Crystal	System	Method	Remark	²H quadrupole coupling C_Q (eQV_zz/h) [MHz]	Quadrupolar asymmetry parameter ηQ
amorphous InGaZnO4	H atom (of a hydroxyl; nearest O at 1.001 and 1.67 Å; its O has In at 2.09 Å (which has 5 O), Zn at 2.09 Å (4 O), In at 2.27 Å (6 O)) at interstitial H (charge +1; as a hydroxyl; nearest metals In at 2.4 Å, In at 2.7 Å, Zn at 2.8 Å, Ga at 2.8 Å and In at 2.9 Å)	LAK on r2SCAN geometries	such values missed their lab check, which had only other elements; a learned potential made the glass	0.191	0.07